Q: What does HSE12s give for a 2D slab of SbSeCl in P2$_{1}$/m (2 layers)?
A: The calculated band-gap energy is 1.60 eV.